Calculated properties

amorphous InGaO_x (In/Ga = 1/1), O atom (bonded to 3 Ga; 2.45 Å from the defect) at interstitial H (charge -1; as H on metal; nearest metals Ga at 1.7 Å, In at 1.8 Å, Ga at 2.7 Å, In at 3.1 Å and Ga at 3.3 Å); r²SCAN (remark: not checked against measurements; a learned potential made the glass; usually not the lowest form at this charge; includes a lasting rearrangement of the glass; without the cell's charged background, about 0.2 eV higher per unit of positive charge; with the core hole its sign may differ); initial-state O 1s core-level shift (CLS) from the mean O binding energy in the defect-free film 0.41 eV; initial-state O 1s core-level binding energy shift relative to the same atom in the defect-free structure 0.02 eV
surface reaction TaF5* → TaF4* + F* on aluminum-terminated Al3Ta(110) precovered with 5.0 C2H5/nm², supercell area of 1.4 nm²; harmonic transition-state theory on rev-vdW-DF2 (remark: this method missed its lab check on clean surfaces' barriers; the layer rearranges into a higher form than its reference, and a lower one may exist; may be too fast, as any rise to the separated fragments isn't counted); 200 °C forward rate constant, log10(k/s⁻¹) 10.8; 300 °C forward rate constant, log10(k/s⁻¹) 11.1; 400 °C forward rate constant, log10(k/s⁻¹) 11.3; log10(reaction probability per collision from the gas) at 300 °C, site blocking by the layer ignored -1.4
Mg interstitial in a-SiOCN with 11% H, charge state 0, averaged over the lowest-energy site in each cell; PBEsol on r2SCAN geometries (remark: not checked against measurements; the glass is a bond-switching model; the glass settled further in some cells); solution energy referenced to bulk Mg -0.07 eV; E_sol vs. isolated Mg atom -1.79 eV
N2H4* → NH2NH* + H*, Ru(0001), 1.9 chd nm⁻² precoverage, 1.59 nm² cell, chd: 1,3-cyclohexadiene; rev-vdW-DF2 (remark: this method missed its lab check on clean surfaces' barriers; the clean surface's cell may differ in width); ΔE_TS relative to the clean surface (gas-phase reference for both) 0.37 eV
SiH2I2 adsorbed on Si(100)-(2×1), with one NH2 and one H on each dimer, and every NH2 on the same side of the row, coverage 0.85 per nm², intact; rev-vdW-DF2//r2SCAN+rVV10 (remark: not checked against measurements; at best metastable, as a reacted form is lower in r2SCAN+rVV10); E_slab+ads − E_slab − E_ads,free -0.54 eV
clean Ni(111) single-crystal surface, ordered monolayer of the sulfonic acid C8H18O3S (R-SO3H → RSO3* + ½ H2, R = octyl), 4.81 molecules/nm², 1 per cell; optB88-vdW on rev-vdW-DF2 geometries (remark: not checked against measurements; noisy by about 0.05 eV); bare-substrate work function 5.38 eV
monolayer SnSSe on monolayer ZrSe2, S-Sn-Se from the bottom, in AbC BcA stacking, registry given bottom first, anions in caps, strained to a shared lattice constant a; rev-vdW-DF2 with spin-orbit coupling (remark: not checked against measurements; rough, as the gap is nearly or fully closed); vacuum-aligned VBM at Γ (upper-side vacuum) -5.424 eV; contribution of layer 1 from the bottom to the valence band maximum 100 %; contribution of layer 2 from the bottom to the valence band maximum 0.00 %; E_CBM(M) − E_vac (top side) -5.401 eV; layer-resolved CBM weight (layer 1, numbered bottom to top) 28 %; layer-resolved CBM weight (layer 2, numbered bottom to top) 72 %
clean Ir(111) single-crystal surface, ordered monolayer of the carboxylic acid C12H24O3 (R-COOH → RCOO* + ½ H2, R = 11-hydroxyundecyl), 3.93 molecules/nm², 1 per cell; BEEF-vdW on rev-vdW-DF2 geometries (remark: this kind of calculation missed its lab check; such changes were mostly too negative); work-function modification Δϕ due to the coating -2.95 eV
SiH2Cl2 adsorbed on hydroxylated monoclinic ZrO2(001), with 7.5 bridging OH per nm², coverage 0.93 per nm², intact; r2SCAN+rVV10 (remark: not checked against measurements; partly dissociated, with a bond stretched by over 18%); E_slab+ads − E_slab − E_ads,free -1.92 eV
CHCNH2 adsorbed on Al/Cu-terminated θ-CuAl2(101); detailed balance with unit sticking on r2SCAN+rVV10//rev-vdW-DF2 (remark: the same calculation in rev-vdW-DF2 missed its lab check on binding energies); log₁₀ of the desorption rate coefficient in s⁻¹ at 200 °C -10.3; log₁₀ of the desorption rate coefficient in s⁻¹ at 300 °C -5.4; log₁₀ of the desorption rate coefficient in s⁻¹ at 400 °C -2.0
clean C54-TiSi2(001), N atom (in C6H18N3Ti; bonded to 2 C and Ti) of reacted TiCp(NMe2)3 (split into C6H18N3Ti (on Si and Ti) and C5H5 (on Ti)), θ = 0.64 nm⁻²; r2SCAN ΔSCF on r2SCAN+rVV10 geometries (remark: its lab check passed, but had no case like this; the thin slab distorts; the surface is metastable, as it has a lower form; other products may be lower; a charge-transfer final state, so the main line may lie higher); N 1s core-level binding energy relative to E_F (calibrated against one experimental peak) 397.88 eV
α-cristobalite SiO2(101) with a single-silanol density of 4.9 nm⁻², band of the Si-O stretch of O bonded to Hf and Si (mixed with the Hf-O stretch of O bonded to Hf and Si; one mode per cell) at the reacting site before the step O-HfCl3* + MeOH → O-HfCl2(OMe)* + HCl (earlier: HfCl4 binds at O-H and loses Cl as HCl), 1.6 nm² surface cell; rev-vdW-DF2; average length of the stretching bonds 1.631 Å
Ti5Si3 deposited by thermal ALD on Si/Ti-terminated Ti5Si3(0001), Ti(CH3CH(CH3)O)4 then SiH4, doses: 10 Pa for 2 s then 100 Pa for 10 s, with 5 s purges; a mean-field microkinetic model on optB88-vdW//rev-vdW-DF2 (worse than guessing on published processes) (remark: this model missed its lab check; the model has no sink for the precursor's carbon, so any that stays limits growth; no growth of Ti5Si3, with solid SiO2 favoured; that may be false, as this functional puts deposition too far uphill); net areal density of Si atoms added per cycle at 300 °C 0.00 atoms/nm²; net areal density of Ti atoms added per cycle at 300 °C 0.00 atoms/nm²
wurtzite zinc oxide (P6_3mc), Na_Zn–Al_Zn complex, charge 0, C1 symmetry, local vibrational mode: the 7th highest of 7, in a phonon gap; r²SCAN; fraction of the mode's kinetic energy on one O atom 1.75 Å from the defect Al atom 0.02; angle between the c axis and the displacement of the defect Al atom 15 degrees
ordered GeSe0.75S0.25 (P-1), Ca_Ge, ordered alloy, host site 2i (neighbors: 1 × S, 2 × Se, ⟨d⟩ = 2.53 Å); DD-RSH-CAM; only stable charge state q 0.00 e
AlN (wurtzite), Zn content 16.7% and Hf content 16.7% of cation sites, (0001) thin film, +3% epitaxial strain, one Al32Zn8Hf8N48 SQS supercell, lowest unconstrained path found for ferroelectric switching of 48 f.u.; HSE06 on r2SCAN+rVV10 geometries; calculated energy gap (at the transition state) 2.86 eV